First-principles data

monoclinic HfO2 (#14), hydrogen interstitial next to a substitutional tantalum impurity at the hafnium site, charge -1, spin 1/2, about C1 symmetry | PBEsol on HSE06 geometries | net spin on all the H atoms 0.01 electrons | net spin on all the Hf atoms 0.15 electrons | net spin on all the O atoms 0.27 electrons | net spin on all the Ta atoms 0.57 electrons